{"compound": "beta-Ga2O3", "space_group": "C2/m", "system": "N on O's site, on the O site with 3 Ga neighbours at a mean 1.91 Å, net spin 0 μB at charge +3 and 1 μB at charge +2, in a metastable form at charge +3", "method": "HSE06 + one-dimensional multiphonon theory", "remark": "one charge is never the lowest (negative U); a lower electronic state was found; other routes probably dominate; such values missed their lab check badly, and real capture can be far faster", "electron trapping cross-section at room temperature, direct multiphonon mechanism, trap charge +3 before capture [cm²]": 2.4e-22, "electron trapping cross-section at 150 K, direct multiphonon mechanism, trap charge +3 before capture [cm²]": 1.4e-23, "electron trapping cross-section at 450 K, direct multiphonon mechanism, trap charge +3 before capture [cm²]": 3.8e-21, "electron capture coefficient Cn at room temperature by direct multiphonon capture, initial charge state +3 [cm³/s]": 5.3e-15, "Ea of the electron capture cross section around 300 K, defect initially in charge state +3 [eV]": 0.16}
{"compound": "alpha-quartz SiO2", "space_group": "P3221", "system": "Au on Si's site, net spin 2 μB at charge +1 and 1 μB at charge 0", "method": "HSE06 + one-dimensional multiphonon theory", "remark": "such values missed their lab check badly, and real capture can be far faster", "direct multiphonon hole capture cross-section at room temperature, charge state 0 [cm²]": 8.8e-15, "direct multiphonon hole capture cross-section at 150 K, charge state 0 [cm²]": 1.3e-14, "direct multiphonon hole capture cross-section at 450 K, charge state 0 [cm²]": 6.6e-15, "direct multiphonon hole capture coefficient at room temperature for the defect in charge state 0 [cm³/s]": 5e-08, "activation energy of the hole capture cross section near 300 K for charge state 0 [eV]": -0.02}
{"compound": "β-Si3N4", "system": "point defect H(i), spin magnetic moments of 0 and 1 μB in charge states +1 and 0, respectively, metastable in charge state 0", "method": "HSE06 + one-dimensional multiphonon theory", "remark": "one charge is never the lowest (negative U); from an extrapolated curve; other routes probably dominate; near or past the s-wave limit, so it only shows fast capture; such values missed their lab check badly, and real capture can be far faster", "electron trapping cross-section at room temperature, direct multiphonon mechanism, trap charge +1 before capture [cm²]": 6.7e-15, "electron trapping cross-section at 150 K, direct multiphonon mechanism, trap charge +1 before capture [cm²]": 6.7e-15, "electron trapping cross-section at 450 K, direct multiphonon mechanism, trap charge +1 before capture [cm²]": 8.4e-15, "electron capture coefficient Cn at room temperature by direct multiphonon capture, initial charge state +1 [cm³/s]": 9.3e-08, "Ea of the electron capture cross section around 300 K, defect initially in charge state +1 [eV]": 0.01}
{"compound": "diamond-cubic Ge", "space_group": "No. 227", "system": "C(Ge)-V(Ge) pair, net magnetization 2 μB (q = -2), 1 μB (q = -3)", "method": "HSE06 + one-dimensional multiphonon theory", "remark": "the spin is unsure; less sure for a partly filled level; depends on the cell's size; from an extrapolated curve; such values missed their lab check badly, and real capture can be far faster", "electron trapping cross-section at room temperature, direct multiphonon mechanism, trap charge -2 before capture [cm²]": 3.4e-17, "electron trapping cross-section at 150 K, direct multiphonon mechanism, trap charge -2 before capture [cm²]": 5.2e-18, "electron trapping cross-section at 450 K, direct multiphonon mechanism, trap charge -2 before capture [cm²]": 6.9e-17, "electron capture coefficient Cn at room temperature by direct multiphonon capture, initial charge state -2 [cm³/s]": 8.7e-10, "Ea of the electron capture cross section around 300 K, defect initially in charge state -2 [eV]": 0.05}